Simulation summary

Q: What does DFT-r2SCAN give for ZrTa₂Ru₂ (space group Cmcm, orthorhombic)?
A: The average net Bader charge per Zr atom is 1.46 e, the average net Bader charge per Ta atom is 0.66 e and the average net Bader charge per Ru atom is -1.39 e.

Q: What does r²SCAN+rVV10 give for Cs₃TiBr₇ (space group P4/mbm, tetragonal)?
A: The nearest-neighbour Ti–Br distance is 2.50 Å and the nearest-neighbour Cs–Br distance is 3.58 Å.

Q: What does DFT-r2SCAN give for PrAlO₃ (space group R3̄c, rhombohedral)?
A: The density-of-states mass of conduction electrons is 1.2 m0, the effective density of states for electrons at T = 300 K is 3.2e+19 per cm³, the E_CB2 − E_CB1 is 0.00 eV, the effective mass of holes is 1.9 m0, the valence-band density-of-states effective mass is 6.8 m0 and the VB effective density of states at 300 K is 4.4e+20 per cm³.

Task: estimate the DFT-r2SCAN result for YMg₉Zn₂ (space group I4₁/amd, tetragonal).
Answer: cell volume per atom 22 Å^3/atom

Task: estimate the r²SCAN+rVV10 result for C₉H₉BrO₃ (space group P2₁, monoclinic).
Answer: density-of-states mass of conduction electrons 4.5 m0, effective density of states for electrons at T = 300 K 2.4e+20 per cm³, E_CB2 − E_CB1 0.01 eV, effective mass of holes 4.6 m0, valence-band density-of-states effective mass 11 m0 and VB effective density of states at 300 K 9.5e+20 per cm³

Q: What does DFT-r2SCAN give for La2Au4Ga3Sn (space group P-4m2)?
A: The calculated band gap including spin-orbit coupling is 0.00 eV.

Task: estimate the DFT-r2SCAN result for CuZn₄Ga (space group I4/mcm, tetragonal).
Answer: Cu 3d PDOS per atom integrated over occupied states 9.8, occupied Cu 3d band center relative to the Fermi level -3.97 eV, Zn 3d PDOS per atom integrated over occupied states 10, occupied Zn 3d band center relative to the Fermi level -7.69 eV, Ga 4s PDOS per atom integrated over occupied states 1.5 and occupied Ga 4s band center relative to the Fermi level -7.14 eV

Task: estimate the DFT-r2SCAN result for Sc₄AuGeO (space group Cmcm, orthorhombic).
Answer: V_zz at the Ge nucleus -4.36 ×10²¹ V/m², η_Q(Ge) 0.08, modulus of the germanium nuclear quadrupole coupling e²Qq/h 20.6 MHz, frequency of the uppermost Ge NQR line 3.44 MHz, V_zz at the O nucleus 3.43 ×10²¹ V/m² and η_Q(O) 0.01

Task: estimate the DFT-r2SCAN result for Ni₂RuRh₅ (space group I4/mmm, tetragonal).
Answer: V_zz at the Ni nucleus 0.40 ×10²¹ V/m², η_Q(Ni) 0.32, modulus of the nickel nuclear quadrupole coupling e²Qq/h 1.58 MHz, frequency of the uppermost Ni NQR line 0.805 MHz, V_zz at the Ru nucleus 0.63 ×10²¹ V/m² and η_Q(Ru) 0.00

Task: estimate the DFT-r2SCAN result for ScTi₂Sn (space group Cmcm, orthorhombic).
Answer: interband ε_2 at 0.5 eV 32, interband ε_2 at 0.75 eV 38, interband ε_2 at 1 eV 34, interband ε_2 at 1.25 eV 33, interband ε_2 at 1.5 eV 31 and interband ε_2 at 2 eV 25

Task: estimate the DFT-r2SCAN result for Ta₅Ni₄P₄ (space group I4/m, tetragonal).
Answer: stiffness coefficient c16 0.2 GPa

Task: estimate the DFT-r2SCAN result for ReSi (space group P2₁3, cubic).
Answer: stiffness coefficient c11 330 GPa, stiffness coefficient c12 234 GPa and stiffness coefficient c44 161 GPa

Q: What does DFT-r2SCAN give for PrIr₂Ge₂ (space group P4/nmm, tetragonal)?
A: The unscreened Drude plasma energy is 3.94 eV, the lowest bare plasma energy over all polarisations is 2.09 eV, the ħω of the lowest plasmon is 17.72 eV, the solar-weighted absorptance of an optically thick sample is 45 %, the visible light transmittance of a 10 nm film is 28 % and the bandwidth of hyperbolic dispersion is 0.00 eV.

Task: estimate the r²SCAN+U result for CoCrV₄O₁₂ (space group P1, triclinic).
Answer: hole eff. mass (11° from c) 1.6 m0, hole effective mass at 18° from the a* axis 6.5 m0 and hole mass m_h along the reciprocal axis b* 31 m0

Task: estimate the DFT-r2SCAN result for MgTeF₆ (space group R3̄, rhombohedral).
Answer: avg. Bader vol. (Mg) 4.5 Å3, avg. Bader vol. (Te) 13.0 Å3 and avg. Bader vol. (F) 16.0 Å3

Task: estimate the DFT-r2SCAN result for MgHf2P3 (space group P-3m1).
Answer: shear modulus μ 71.8 GPa, Young's modulus 177 GPa, Poisson's ratio ν 0.24, ρ 7.15 g cm⁻³, bulk modulus −V(∂P/∂V) 112 GPa and A_U 0.24